At the r2SCAN level, Ni6ZnAl8 [R-3] shows a states at the Fermi level per eV per atom of its element (Ni 3d) of 0.26, a states at the Fermi level per eV per atom of its element (Zn 3d) of 0.016 and a states at the Fermi level per eV per atom of its element (Al 3p) of 0.20.
According to r2SCAN, HfGa [Pbcm] has a states at the Fermi level per eV per atom of its element (Hf 5d) of 0.61, a states at the Fermi level per eV per atom of its element (Ga 4s) of 0.010 and a states at the Fermi level per eV per atom of its element (Ga 4p) of 0.15.
At the r2SCAN level, ordered Ba0.625Sr0.25Ca0.125 [Pmc2_1] shows a states at the Fermi level per eV per atom of its element (Ba 5d) of 1.00, a states at the Fermi level per eV per atom of its element (Sr 4d) of 0.76 and a states at the Fermi level per eV per atom of its element (Ca 3d) of 0.36.
At the r2SCAN level, SrLaPt2 [Amm2] shows a states at the Fermi level per eV per atom of its element (Sr 4d) of 0.45, a states at the Fermi level per eV per atom of its element (La 5d) of 0.83, a states at the Fermi level per eV per atom of its element (La 4f) of 0.075 and a states at the Fermi level per eV per atom of its element (Pt 5d) of 0.11.
At the r2SCAN level, La4Ru2Ag [Cc] shows a states at the Fermi level per eV per atom of its element (La 5d) of 0.64, a states at the Fermi level per eV per atom of its element (La 4f) of 0.058, a states at the Fermi level per eV per atom of its element (Ru 4d) of 0.26 and a states at the Fermi level per eV per atom of its element (Ag 4d) of 0.029.
According to r²SCAN+rVV10, Bi3InTe4 [Pm] has a states at the Fermi level per eV per atom of its element (Bi 6s) of 0.013, a states at the Fermi level per eV per atom of its element (Bi 6p) of 0.12, a states at the Fermi level per eV per atom of its element (In 5s) of 0.22, a states at the Fermi level per eV per atom of its element (In 5p) of 0.046, a states at the Fermi level per eV per atom of its element (Te 5s) of 0.007 and a states at the Fermi level per eV per atom of its element (Te 5p) of 0.11.
At the r2SCAN level, ZrRhAu [P6_3/mmc] shows a states at the Fermi level per eV per atom of its element (Zr 4d) of 0.80, a states at the Fermi level per eV per atom of its element (Rh 4d) of 0.29 and a states at the Fermi level per eV per atom of its element (Au 5d) of 0.16.
According to r2SCAN, Ti3NiPt2GaAl2 [Amm2] has a states at the Fermi level per eV per atom of its element (Ti 3d) of 0.42, a states at the Fermi level per eV per atom of its element (Ni 3d) of 0.18, a states at the Fermi level per eV per atom of its element (Pt 5d) of 0.20, a states at the Fermi level per eV per atom of its element (Ga 4s) of 0.021, a states at the Fermi level per eV per atom of its element (Ga 4p) of 0.067 and a states at the Fermi level per eV per atom of its element (Al 3p) of 0.062.